DFT results

compound, symmetry, case, theory, remark, result
interstitial H near the interface of SiO2 on the polar faces of 4H-SiC (model 3), -, "3.1 Å into the amorphous SiO2 from interface 1, the Si face, (0001), of 4H-SiC against SiO2, bonded to 1 O at charge +1, bonded to 1 Si at charge -1, Fermi level at the VBM of 4H-SiC, against H2 molecules", HISS, one site in one model; not checked against measurements, formation energy (q = -1) 3.86 eV
monoclinic (P21/c) Hf0.5Zr0.5O2 with Gd on 6.25% and Ti on 3.12% of cation sites and compensating vacancies on 1.56% of O sites, -, "stress-free, one quasi-random Zr15Hf14Gd2TiO63 cell", DFT-HSE06, not checked against measurements; 4f levels left out, calculated band-gap energy (counting any defect levels) 4.43 eV
"Fe_3 on F-terminated TiN(111), F filling every site of the next N layer", -, "lowest form found, unreacted with the surface", r2SCAN+rVV10, this method missed its lab check; rests on an intact structure that is metastable against reacting with the surface; an idealized termination, energy gain per atom on clustering of isolated adatoms (positive if clustering is favourable) 1.12 eV; energy cost of splitting off one atom as an isolated adatom 2.13 eV; excess energy per atom relative to the bulk metal 3.19 eV; cluster binding energy per atom with respect to atoms in vacuum (> 0 if bound) 1.69 eV
initially clean rutile GeO2(110) with 1.9 O atoms per nm² each replaced by 2 Cl atoms, -, "removal of one surface atom as GeCl4(g), 1.07 nm² cell", HSE06//r2SCAN+rVV10, not checked against measurements; an upper bound; sensitive to the slab's thickness, "removal energy at the easiest site found, with any ligands taken from the surface 1.92 eV"
monoclinic ZrO2, P21/c, "Mg on Zr's site next to N on O's site, charge +2, at a 3-fold site of O, C1 symmetry, atom: the defect's N, with 2 O, 1 Mg and 1 Zr as neighbours", DFT-r2SCAN, -, "single-atom spring constant k_max along the stiffest direction with all other atoms clamped 42.6 eV/Å²; intermediate principal value of the onsite force-constant tensor Φii (all other atoms clamped) 25.4 eV/Å²; on-site IFC (softest axis, other atoms fixed) 7.13 eV/Å²"
"ZnO with dual cation substitution by Na (16.7%) and Y (16.7%) in the layered-hexagonal (h-BN-type) phase, layers held planar", -, "stress-free, one quasi-random Zn32Na8Y8O48 cell", HSE06 on r2SCAN+rVV10 geometries, this method missed its lab check, calculated band-gap energy (counting any defect levels) 2.93 eV
F-precovered Ir(211) (14.6 F per nm²) with adsorbed SiH4, -, 1.09 nm² cell, rev-vdW-DF2, this method missed its lab check on clean surfaces; the layer rearranges into a lower form than its reference; it may split as it lands, "adsorption energy, with more negative values meaning stronger binding -0.83 eV"
ferroelectric orthorhombic hafnium dioxide, -, "Lu_Hf center, charge 0, spin 1/2, about C1 symmetry, nucleus: O with 3 Hf at 2.05 to 2.15 Å, 2.72 Å from the atom with the most spin", r2SCAN on HSE06 geometries, "a lower, rearranged state exists; the defect's images may have set the spin's place; the electron may be partly the host's own; in a test radical the isotropic part was over 25% off the all-electron value", ¹⁷O isotropic hyperfine coupling constant -7.56 MHz; ¹⁷O anisotropic hfi parameter (A∥ − a)/2 -8.24 MHz